Computed values

With r2SCAN+rVV10//rev-vdW-DF2, we obtain for the reaction RuF5* + AlH2* → RuF4* + AlH2F* on Al/Ru-terminated RuAl(110) (remark: the same calculation in rev-vdW-DF2 missed its lab check; the saddle has no imaginary mode on a rigid slab; a lower minimum lies just before the saddle; the slab's lower magnetic state isn't used; the top lies below the separated reactants or products) an activation barrier from the separately adsorbed reactants of -0.13 eV.
Calculations on the reaction Al(CH3)2Cl* + ZrI4* → Al(CH3)2ClI* + ZrI3* on Al-terminated D023-ZrAl3(110) with rev-vdW-DF2 (remark: this method missed its lab check; only an estimate, as no saddle converged) yield an activation barrier from the separately adsorbed reactants of 1.06 eV.
Calculations on the reaction Rh(acac)(CO)2* + O* → Rh(CH3C(O)CHC(CH2)O)(CO)2* + OH* on Rh(211) precovered with 7.9 O per nm² (1.78 nm² cell, acac: acetylacetonate) with RPBE//rev-vdW-DF2 (remark: the surface itself rearranges; the layer rearranges into a higher form than its reference, and a lower one may exist; the barrier may be too high, as the path starts above the reactants' lowest state) yield an activation barrier from the separately adsorbed reactants of 2.90 eV.
With r2SCAN+rVV10//rev-vdW-DF2, we obtain for the AlI3* + NiCl2* → AlClI3* + NiCl* step on the (10-11) surface of Ni2Al3 with Al termination (remark: the same calculation in rev-vdW-DF2 missed its lab check; further bonds break past the saddle) an activation barrier from the separately adsorbed reactants of 1.30 eV.
With RPBE//rev-vdW-DF2, we obtain for the reaction MoF6* + B* → MoF5* + BF* on Mo(110) precovered with 23.2 B per nm² (1.12 nm² cell) (remark: the path's real top is probably higher; only an estimate, as no saddle converged; the top lies below the separated reactants or products) an activation barrier from the separately adsorbed reactants of -0.06 eV.
With optB88-vdW//rev-vdW-DF2, we obtain for the reaction TiF4* + H* → TiF3* + HF* on Si/Ti-terminated Ti5Si3(0001) (remark: the same calculation in rev-vdW-DF2 missed its lab check; the program warned about an electronic state) an activation barrier from the separately adsorbed reactants of 2.94 eV.
With RPBE//rev-vdW-DF2, we obtain for the reaction Zr(N(CH3)2)3(Cp)* + H* → Zr(N(CH3)2)2(Cp)* + HN(CH3)2* on Si-terminated ZrSi2(021) (axes c < a < b) (remark: the saddle is only one stage's, and another may be higher; DFT didn't follow the whole path) an activation barrier from the separately adsorbed reactants of 1.59 eV.
With optB88-vdW//rev-vdW-DF2, we obtain for the surface step CH2C(O)CHC(O)O* + O* → CHC(O)CHC(O)O* + OH* on the (111) face of platinum (remark: the same calculation in rev-vdW-DF2 missed its lab check) an activation barrier from the separately adsorbed reactants of 1.63 eV.